formula & symmetry & system & theory & remark & result \\
\hline
YZrBi & I4/mmm & (100) surface, 4.3 Å film & DFT-PBEsol & - & electronic DOS in a window of about ±0.2 eV centered on the Fermi energy 1.650 states/eV per atom \\
NdAlH$_6$ & #166 & (11-20) slab, film thickness 6.3 Å & v2-sregTM & - & calculated E$_{gap}$ 1.38 eV \\
MgPb$_4$S$_4$Se & #12 & (100) slab, film thickness 11.8 Å & hybrid DFT (HSE06) & - & calculated E$_{gap}$ 1.80 eV \\
CoCr$_2$Se$_4$ & #12 & (001) slab, film thickness 16.3 Å & DFT-PBEsol & - & calculated E$_{gap}$ 0.00 eV \\
CsKCd$_2$Sb$_2$ & #164 & - & DFT-PBEsol & - & formation energy from the elements -0.37 eV per atom \\
Al$_6$N$_4$AsP & #8 & - & DFT-PBEsol & - & formation energy from the elements -1.04 eV per atom \\
Mo3Ir & Pm-3n & La substituting for Mo, 1 in 24 & DFT (r2SCAN) & - & electronic DOS in a window of about ±0.4 eV centered on the Fermi energy 1.067 states/eV per atom \\
Fr2ZnTe2 & C2/c & As substituting for Te, 1 in 12 & DD-r2SCANH & doubtful & calculated widest gap in the density of states around E$_F$ 2.045 eV \\
Hf$_2$CuGe$_2$ & #12 & (010) slab, film thickness 3.8 Å & SevenNet-0 (machine-learned potential) & - & γ$_{surf}$ 1.74 J/m2 \\
Zr$_2$Pd$_2$AlSb & #122 & - & SevenNet-l3i5 (machine-learned potential) & - & C$_{44}$ 34.82 GPa; Poisson's ratio (Hill) 0.369; polycrystalline longitudinal elastic wave velocity v$_l$ 4.940 km/s; shear sound speed (polycrystalline) 2.251 km/s; elastic Debye temperature θ$_D$ 273.7 K \\
SrSiAs2O8 & C2/m & (100) surface, 7.9 Å film & DFT (r2SCAN) & - & work function φ 7.52 eV \\
A15 Nb$_3$Te & - & - & vdW-DF3-opt2 & - & formation energy from the elements -0.18 eV per atom \\